Simulation summary

Crystal & System & Method & Remark & Result \\
\hline
clean (110) surface of NiAl & surface Ni atom (bonded to H, 6 Al and 4 Ni, and to Si of the adsorbate; level with the adsorbate-free surface's top heavy atom; one of 2 alike) beside intact adsorbed SiH2(NMe2)2, coverage 1.08 per nm² & RPBE ΔSCF on r2SCAN+rVV10 geometries & its lab check passed, but had no case like this & Ni 2p3/2 core-level binding energy relative to E_F (calibrated against one experimental peak) 853.34 eV; Ni 2p3/2 core-level shift with respect to the substrate line 0.47 eV \\
bare NiSi(010), in the setting Pnma, whose b is the shortest axis & surface Ni atom (bonded to 4 Si, and to C of the adsorbate; 0.3 Å above the adsorbate-free surface's top heavy atom; one of 2 alike) beside intact adsorbed W(CO)6, coverage 0.89 per nm² & PBEsol ΔSCF on r2SCAN+rVV10 geometries & its lab check passed, but had no case like this; the thin slab distorts; the surface is metastable, as it has a lower form; its calibration, in a metal, may not carry over; a bond of the surface opens & Ni 2p3/2 core-level binding energy relative to E_F (calibrated against one experimental peak) 853.34 eV \\